Relaxed structures from a DFT study of the reaction Si-H* + Ga(NMe2)3 → Si-Ga(NMe2)2* + HNMe2 (ligand exchange on a hydrogen-ended surface) on Si(100)-(2×1), with one H on each dimer atom

They can include metastable forms, forms that only their symmetry keeps from distorting, and reference structures, such as a clean host or a free molecule. Many lattices were held, and may come from another functional. Learned potentials proposed many of the starting structures, and made any amorphous part.

A slab (4 C, 1 Ga, 35 H, 2 N and 56 Si atoms), relaxed in r2SCAN+rVV10 with the first 32 atoms held:
98
Lattice="10.8715 0 0 0 10.8715 0 0 0 30" pbc="T T F"
H 0.806 0.806 6.006
H 6.239 0.804 6
H 1.912 1.912 6.006
H 7.35 1.914 6
H 3.524 3.524 6.006
H 8.957 3.522 6
H 4.63 4.63 6.006
H 10.068 4.632 6
H 0.804 6.239 6
H 6.242 6.242 6.006
H 7.348 7.348 6.006
H 1.914 7.35 6
H 3.522 8.957 6
H 8.959 8.959 6.006
H 4.632 10.068 6
H 10.066 10.066 6.006
Si 0 0 6.928
Si 5.436 0 6.928
Si 2.718 2.718 6.928
Si 8.154 2.718 6.928
Si 0 5.436 6.928
Si 5.436 5.436 6.928
Si 2.718 8.154 6.928
Si 8.154 8.154 6.928
Si 4.077 1.359 8.287
Si 9.513 1.359 8.287
Si 1.359 4.077 8.287
Si 6.795 4.077 8.287
Si 4.077 6.795 8.287
Si 9.513 6.795 8.287
Si 1.359 9.513 8.287
Si 6.795 9.513 8.287
Si 8.13 0.023 9.642
Si 5.46 2.693 9.643
Si 10.85 2.74 9.643
Si 8.178 5.411 9.642
Si 2.695 5.459 9.642
Si 0.023 8.131 9.642
Si 5.412 8.178 9.642
Si 2.743 10.848 9.644
Si 1.361 1.358 10.917
Si 4.077 4.076 10.914
Si 6.794 6.795 10.911
Si 9.51 9.512 10.915
Si 6.794 1.356 11.085
Si 9.512 4.072 11.083
Si 1.361 6.797 11.081
Si 4.08 9.514 11.087
Si 10.869 -0.001 12.228
Si 2.72 2.718 12.231
Si 5.436 5.437 12.225
Si 8.148 8.154 12.227
Si 8.154 2.71 12.486
Si 0.002 5.435 12.475
Si 2.719 8.156 12.486
Si 5.439 10.87 12.494
Si 9.587 1.269 13.725
Si 4 1.439 13.73
Si 1.435 4.002 13.717
Si 6.718 4.153 13.713
Si 4.157 6.719 13.721
Si 9.433 6.868 13.709
Si 6.88 9.432 13.734
Si 1.279 9.593 13.722
Si 2.2 0.518 14.937
Si 0.496 2.22 14.936
Si 4.93 3.237 14.938
Si 3.223 4.933 14.936
Si 7.652 5.935 14.932
Si 5.951 7.635 14.943
Si 10.356 8.657 14.927
Si 8.651 10.369 14.981
H 5.485 0.043 16.144
H 2.563 0.134 16.331
H 0.11 2.613 16.323
H 5.325 2.885 16.333
H 2.847 5.311 16.332
H 8.033 5.555 16.325
H 5.587 7.985 16.347
H 10.741 8.25 16.311
Ga 8.164 0.012 17.244
C 5.272 10.835 17.216
H 0.152 10.53 17.266
H 4.648 9.94 17.37
H 4.659 0.837 17.492
N 6.492 10.77 17.979
C 0.005 0.179 18.217
H 0.634 1.084 18.203
N 9.484 0.499 18.417
H 0.395 10.395 19.013
C 6.249 10.572 19.391
C 9.259 1.282 19.612
H 9.886 2.187 19.608
H 5.607 9.693 19.554
H 8.217 1.601 19.678
H 5.739 0.564 19.85
H 7.185 10.405 19.928
H 9.504 0.722 20.53

A slab (4 C, 1 Ga, 35 H, 2 N and 56 Si atoms), relaxed in r2SCAN+rVV10 with the first 32 atoms held:
98
Lattice="10.8715 0 0 0 10.8715 0 0 0 30" pbc="T T F"
H 0.806 0.806 6.005
H 6.239 0.804 6
H 1.912 1.912 6.005
H 7.35 1.914 6
H 3.524 3.524 6.005
H 8.957 3.522 6
H 4.63 4.63 6.005
H 10.068 4.632 6
H 0.804 6.239 6
H 6.242 6.242 6.005
H 7.348 7.348 6.005
H 1.914 7.35 6
H 3.522 8.957 6
H 8.959 8.959 6.005
H 4.632 10.068 6
H 10.066 10.066 6.005
Si 0 0 6.928
Si 5.436 0 6.928
Si 2.718 2.718 6.928
Si 8.154 2.718 6.928
Si 0 5.436 6.928
Si 5.436 5.436 6.928
Si 2.718 8.154 6.928
Si 8.154 8.154 6.928
Si 4.077 1.359 8.287
Si 9.513 1.359 8.287
Si 1.359 4.077 8.287
Si 6.795 4.077 8.287
Si 4.077 6.795 8.287
Si 9.513 6.795 8.287
Si 1.359 9.513 8.287
Si 6.795 9.513 8.287
Si 8.13 0.024 9.642
Si 5.46 2.694 9.642
Si 10.847 2.742 9.641
Si 8.177 5.411 9.643
Si 2.694 5.459 9.641
Si 0.022 8.131 9.642
Si 5.414 8.176 9.642
Si 2.743 10.848 9.642
Si 1.359 1.36 10.911
Si 4.076 4.075 10.912
Si 6.796 6.794 10.915
Si 9.511 9.514 10.915
Si 6.798 1.361 11.084
Si 9.51 4.074 11.085
Si 1.356 6.794 11.08
Si 4.08 9.512 11.082
Si 10.869 0.006 12.225
Si 2.716 2.718 12.225
Si 5.434 5.434 12.226
Si 8.151 8.156 12.23
Si 5.442 0 12.483
Si 8.155 2.715 12.493
Si 10.868 5.435 12.482
Si 2.717 8.153 12.476
Si 9.592 1.273 13.733
Si 4 1.434 13.713
Si 1.432 3.996 13.719
Si 6.712 4.155 13.725
Si 4.15 6.717 13.714
Si 9.431 6.873 13.72
Si 6.879 9.439 13.726
Si 1.283 9.592 13.708
Si 2.216 0.502 14.929
Si 0.517 2.202 14.941
Si 4.917 3.225 14.935
Si 3.219 4.93 14.933
Si 7.632 5.953 14.934
Si 5.93 7.655 14.934
Si 10.365 8.67 14.924
Si 8.652 10.374 14.98
H 8.077 2.648 16.143
H 2.592 0.121 16.323
H 0.176 2.567 16.346
H 5.273 2.838 16.332
H 2.839 5.304 16.328
H 8.006 5.59 16.331
H 5.541 8.036 16.324
H 10.774 8.285 16.309
C 8.248 2.878 17.202
H 8.434 8.006 17.2
H 9.135 3.529 17.265
Ga 8.219 10.866 17.26
H 7.385 3.471 17.547
N 8.418 1.671 17.969
C 8.041 8.154 18.21
H 7.111 7.57 18.294
N 7.818 9.555 18.471
H 8.768 7.717 18.914
C 8.78 1.933 19.344
H 9.684 2.56 19.393
C 7.219 9.795 19.764
H 8.993 1.004 19.876
H 7.985 2.467 19.89
H 6.304 9.194 19.886
H 6.943 10.844 19.878
H 7.895 9.526 20.592
